DFT results

W2NbCN2 in No. 187, +1.2% uniaxial strain along [0001] | PET-OMAD-S (machine-learned potential) | strain energy E_s: 2.729 meV per atom | uniaxial normal stress (compression negative): 6.900 GPa
Ti4HfN5 in No. 71, at 12 GPa | RPBE | density of states N(E) averaged over approximately E_F ± 0.2 eV: 0.389 states/eV per atom